DFT results

| formula | space group | case | observed | method | formation enthalpy [eV atom⁻¹] |
|---|---|---|---|---|---|
| orthorhombic O5 Ru2 Zr1 | Pmn2_1 | - | - | r²SCAN | -2.0 |
| monoclinic Se1 Si1 Te1 | P2_1/c | - | - | r2SCAN+rVV10 | -0.3 |
| rhombohedral Ba2 F24 P1 V3 | R32 | - | - | HSE | -3.1 |
| orthorhombic Mo1 N1 | P2_12_12 | no spin | Mo1 N1 (phase not stated): formation enthalpy = -70 kJ/mol | r²SCAN | -0.4 |
| tetragonal As1 Mn2 O3 Sc1 Sr1 | I4mm | - | - | r²SCAN | -2.3 |
| hexagonal B2 Ca1 O4 | P6_3 | - | B2 Ca1 O4 (Pbcn): formation enthalpy = -2022.1 kJ/mol, or -2.994 eV/atom (298 K) | r²SCAN | -2.9 |
| trigonal Fe3 Ge2 Te6 | P-31c | - | - | r²SCAN | 0.0 |
| orthorhombic Cr1 Cu1 Fe1 Pt1 W4 | Pbcm | - | - | r²SCAN | 0.0 |